{"formula": "amorphous Si66B27Ca7 oxynitride with 19% N", "xc": "r2SCAN+rVV10", "remark": "a learned potential made the glass", "longitudinal sound velocity [km s⁻¹]": 6.70, "shear wave velocity [km s⁻¹]": 3.83}